First-principles data

Task: estimate the LAK on r2SCAN geometries result for the 108 O atoms in amorphous indium gallium oxide with an atomic In:Ga ratio of 1:2 (defect-free, melt-quenched sample 3) (remark: such values missed their lab check; a learned potential made the glass).
Answer: absolute oxygen-17 quadrupolar coupling C_Q averaged over all oxygen atoms 4.04 MHz, mean absolute ¹⁷O quadrupolar coupling constant C_Q over the 78 sites coordinated by 3 metal atoms 4.68 MHz and mean absolute ¹⁷O quadrupolar coupling constant C_Q over the 30 sites coordinated by 4 metal atoms 2.38 MHz

Task: estimate the r²SCAN result for amorphous indium gallium oxide with an atomic In:Ga ratio of 2:1 (free of defects) (remark: such values missed their lab check; a learned potential made the glass).
Answer: site-averaged absolute NQCC (C_Q) of O-17, mean across 8 quenched structures 3.56 MHz, smallest site-averaged ¹⁷O C_Q magnitude among 8 quenched models 3.38 MHz, average magnitude of the ¹⁷O quadrupole coupling constant C_Q, highest of 8 melt-quenched structures 3.90 MHz, 1σ dispersion of the mean absolute C_Q(¹⁷O) over 8 quenched samples 0.20 MHz, mean size of the quadrupole coupling C_Q of ⁷¹Ga, mean over 8 quenched samples 17.5 MHz and mean size of the quadrupole coupling C_Q of ⁷¹Ga, lowest of 8 quenched samples 15.0 MHz